MACE-MPA-0 (machine-learned potential) gives Rb4AlIn3Bi4H4 (No. 156) a bulk elastic modulus of 20 GPa.

PBEsol gives Ag2HgGeSe3Te (Cm) a bulk elastic modulus of 46 GPa.